Simulation summary

compound  system  theory  remark  result
reaction CoCp(CO)2* + O* → Co(cyclo[CCHCHCHCH])(CO)2* + OH* on Co(0001)  -  harmonic transition-state theory on r²SCAN+rVV10//rev-vdW-DF2  the same calculation in rev-vdW-DF2 missed its lab check on barriers; its magnetic state may differ from rev-vdW-DF2's  log10(k_f/s⁻¹) at 200 °C, per site at unit coverages 3.4; log10(k_f/s⁻¹) at 300 °C, per site at unit coverages 5.1; log10(k_f/s⁻¹) at 400 °C, per site at unit coverages 6.3; log10 of the reverse rate constant in s⁻¹ at 300 °C, per site at unit coverages 4.9
c-[C(CHCH)CHCHCHCHCH]* + O* → c-[C(CHC)CHCHCHCHCH]* + OH* on Ru(10-11)  -  harmonic transition-state theory on rev-vdW-DF2  this method missed its lab check on barriers  log10(k_f/s⁻¹) at 200 °C, per site at unit coverages 0.6; log10(k_f/s⁻¹) at 300 °C, per site at unit coverages 2.8; log10(k_f/s⁻¹) at 400 °C, per site at unit coverages 4.3; log10 of the reverse rate constant in s⁻¹ at 300 °C, per site at unit coverages 4.1
reaction CCHC* → CHC* + C* on Si-terminated HfSi(210) (axes b < c < a)  -  harmonic transition-state theory on optB88-vdW//rev-vdW-DF2  the same calculation in rev-vdW-DF2 missed its lab check on barriers  log10 of the forward rate constant in s⁻¹ at 200 °C -7.1; log10 of the forward rate constant in s⁻¹ at 300 °C -3.5; log10 of the forward rate constant in s⁻¹ at 400 °C -1.0
IrF6* → IrF5* + F* on Ir(111) already carrying 7.8 × 10¹⁴ Si adatoms/cm²  slab area 1.03 × 10⁻¹⁴ cm² per cell  harmonic transition-state theory on r²SCAN+rVV10//rev-vdW-DF2  the same calculation in rev-vdW-DF2 missed its lab check on clean surfaces' barriers; the surface itself rearranges; an adsorbed state may be short-lived; it may split as it lands; may be too fast, as any rise to the separated fragments isn't counted; further bonds break past the saddle  log10 of the forward rate constant in s⁻¹ at 200 °C 12.5; log10 of the forward rate constant in s⁻¹ at 300 °C 12.5; log10 of the forward rate constant in s⁻¹ at 400 °C 12.5
elementary step HCHO* + * → HCO* + H* on Mo(111)  -  harmonic transition-state theory on r²SCAN+rVV10//rev-vdW-DF2  the same calculation in rev-vdW-DF2 missed its lab check on barriers  log10 of the forward rate constant in s⁻¹ at 200 °C 8.6; log10 of the forward rate constant in s⁻¹ at 300 °C 9.5; log10 of the forward rate constant in s⁻¹ at 400 °C 10.1; log10 of the reverse rate constant in s⁻¹ at 300 °C, per site at unit coverages 7.7; log10 of the reactive sticking probability at 300 °C 0.0
H loss from adsorbed MoO2(NH)Br to give MoO2NBr* and H* on β-Mo2N(001) with Mo/N termination  -  harmonic transition-state theory on r²SCAN+rVV10//rev-vdW-DF2  the same calculation in rev-vdW-DF2 missed its lab check on barriers; the program warned about an electronic state  log10 of the forward rate constant in s⁻¹ at 200 °C -3.7; log10 of the forward rate constant in s⁻¹ at 300 °C -0.7; log10 of the forward rate constant in s⁻¹ at 400 °C 1.4
the reaction Ti(N(CH3)2)Cl2* → Ti(N(CH3)2)Cl* + Cl* on Si-terminated C54-TiSi2(111)  -  harmonic transition-state theory on optB88-vdW//rev-vdW-DF2  the same calculation in rev-vdW-DF2 missed its lab check on barriers  log10 of the forward rate constant in s⁻¹ at 200 °C 7.1; log10 of the forward rate constant in s⁻¹ at 300 °C 8.0; log10 of the forward rate constant in s⁻¹ at 400 °C 8.6; log10 of the reverse rate constant in s⁻¹ at 300 °C, per site at unit coverages 11.1
the reaction TiH(NH)* → TiH* + NH* on N/Ti-terminated TiN(100)  -  harmonic transition-state theory on r²SCAN+rVV10//rev-vdW-DF2  the same calculation in rev-vdW-DF2 missed its lab check on barriers  log10 of the forward rate constant in s⁻¹ at 200 °C -13.5; log10 of the forward rate constant in s⁻¹ at 300 °C -8.9; log10 of the forward rate constant in s⁻¹ at 400 °C -5.7; log10 of the reverse rate constant in s⁻¹ at 300 °C, per site at unit coverages 10.9